{"formula": "orthorhombic Sc5HfZn6 (010)", "sg": "Cmmm", "case": "7.0 Å thick film", "xc": "PBEsol", "DOS near EF (about ±0.2 eV) [states/eV per atom]": 1.043}
{"formula": "MgTi2Pt2", "sg": "P4/mbm", "case": "(100) surface, 7.5 Å film", "xc": "r2SCAN", "DOS near EF (about ±0.2 eV) [states/eV per atom]": 0.991}
{"formula": "PrMnGe", "sg": "P4/nmm", "xc": "PBEsol+SOC", "DOS near EF (about ±0.2 eV) [states/eV per atom]": 2.398, "largest local spin magnetic moment μ_spin [Bohr magnetons]": 1.904, "magnitude of the largest atomic orbital magnetic moment [Bohr magnetons]": 1.354}
{"formula": "AlB2-type YB2 (10-11)", "sg": "P6/mmm", "case": "20.5 Å thick film", "xc": "HSE06", "DOS near EF (about ±0.2 eV) [states/eV per atom]": 0.226}
{"formula": "monoclinic NbMoGe4", "sg": "C2/m", "xc": "HSE06", "DOS near EF (about ±0.2 eV) [states/eV per atom]": 0.251}
{"formula": "hexagonal PtPd (11-20)", "sg": "P-6m2", "case": "12.2 Å thick film", "xc": "PBEsol", "remark": "doubtful", "DOS near EF (about ±0.2 eV) [states/eV per atom]": 2.004}
{"formula": "Zr5MnSb2", "sg": "I4/mcm", "case": "(100) surface, 11.0 Å film", "xc": "HSE06", "DOS near EF (about ±0.2 eV) [states/eV per atom]": 0.552, "spin polarization near the Fermi level [%]": 20.30, "largest local spin magnetic moment μ_spin [Bohr magnetons]": 2.879}
{"formula": "Ag4Cu", "case": "film, in (0001) orientation,, approx. thickness: 11 Å, orientation: {111} (parent cubic basis), substitution: Li for outermost Ag", "xc": "r2SCAN", "DOS near EF (about ±0.2 eV) [states/eV per atom]": 0.353}
{"formula": "cubic FeSi (110)", "sg": "Pm-3m", "case": "5.8 Å thick film", "xc": "HISS", "DOS near EF (about ±0.2 eV) [states/eV per atom]": 0.253}
{"formula": "tetragonal Nb2Au", "sg": "P4/nmm", "xc": "r2SCAN", "DOS near EF (about ±0.2 eV) [states/eV per atom]": 0.773}
{"formula": "Ca2AlSi", "case": "(010) film, about 11 Å thick (on the ordered crystal's own axes), with Li for the outermost Ca", "xc": "HISS", "DOS near EF (about ±0.2 eV) [states/eV per atom]": 0.358}
{"formula": "tetragonal BaCaSb (001)", "sg": "P4/nmm", "case": "17.6 Å thick film", "xc": "HSE06", "DOS near EF (about ±0.2 eV) [states/eV per atom]": 1.504}
{"formula": "Au2Zn2Al", "case": "(010) film, about 14 Å thick (on the ordered crystal's own axes)", "xc": "r2SCAN", "DOS near EF (about ±0.2 eV) [states/eV per atom]": 0.348}
{"formula": "MnPdP", "sg": "P4/nmm", "case": "(100) surface, 3.6 Å film", "xc": "PBEsol+SOC", "remark": "doubtful", "DOS near EF (about ±0.2 eV) [states/eV per atom]": 0.596}
{"formula": "monoclinic Hf3VS4Se4", "sg": "Pm", "case": "two-dimensional (2D) nanosheet, 1L nanosheet", "xc": "LDA", "DOS near EF (about ±0.2 eV) [states/eV per atom]": 0.465, "spin polarization near the Fermi level [%]": 89.49, "largest local spin magnetic moment μ_spin [Bohr magnetons]": 1.028}
{"formula": "tetragonal NbW4Mo5 (101)", "sg": "P4/mmm", "case": "9.3 Å thick film", "xc": "LDA", "DOS near EF (about ±0.2 eV) [states/eV per atom]": 0.838}